Calculated properties

Task: estimate the r2SCAN result for the 193Ir nuclear gamma resonance (NGR) spectrum of In2IrNiMg4 (P-6m2).
Answer: nuclear quadrupole splitting of Ir -0.22 mm/s, electric field gradient (EFG) V_zz at iridium nuclei -1.41 ×10²¹ V/m² and asymmetry parameter of the electric field gradient at Ir 0.00

Q: What does r2SCAN give for the 197Au nuclear gamma resonance (NGR) spectrum of Au2BaGe (I-4m2)?
A: The nuclear quadrupole splitting of Au is -5.20 mm/s, the electric field gradient (EFG) V_zz at gold nuclei is -47.3 ×10²¹ V/m² and the asymmetry parameter of the electric field gradient at Au is 0.47.

Task: estimate the r2SCAN result for the 197Au nuclear gamma resonance (NGR) spectrum of AuNi3Y4 (Pmm2).
Answer: nuclear quadrupole splitting of Au 2.47 mm/s, electric field gradient (EFG) V_zz at gold nuclei 21.0 ×10²¹ V/m² and asymmetry parameter of the electric field gradient at Au 0.83

Task: estimate the r2SCAN result for the 197Au nuclear gamma resonance (NGR) spectrum of AuPtMg4La2 (Amm2).
Answer: nuclear quadrupole splitting of Au 3.23 mm/s, electric field gradient (EFG) V_zz at gold nuclei 29.7 ×10²¹ V/m² and asymmetry parameter of the electric field gradient at Au 0.39

Q: What does r2SCAN give for the 193Ir nuclear gamma resonance (NGR) spectrum of InIrZr6 (R-3)?
A: The nuclear quadrupole splitting of Ir is -0.81 mm/s, the electric field gradient (EFG) V_zz at iridium nuclei is -5.27 ×10²¹ V/m² and the asymmetry parameter of the electric field gradient at Ir is 0.00.

Q: What does r²SCAN+rVV10 give for the 197Au Mössbauer spectrum of AuAsTe (Ima2)?
A: The nuclear quadrupole splitting of Au is 3.19 mm/s, the electric field gradient (EFG) V_zz at gold nuclei is 29.8 ×10²¹ V/m² and the asymmetry parameter of the electric field gradient at Au is 0.25.

Q: What does r2SCAN give for the 193Ir nuclear gamma resonance (NGR) spectrum of Ir2RhCo2 (Cmmm)?
A: The nuclear quadrupole splitting of Ir is -1.14 mm/s, the electric field gradient (EFG) V_zz at iridium nuclei is -6.87 ×10²¹ V/m² and the asymmetry parameter of the electric field gradient at Ir is 0.69.

Task: estimate the r2SCAN result for the 193Ir Mössbauer spectrum of CrIr (Cmmm).
Answer: nuclear quadrupole splitting of Ir 1.31 mm/s, electric field gradient (EFG) V_zz at iridium nuclei 8.02 ×10²¹ V/m² and asymmetry parameter of the electric field gradient at Ir 0.59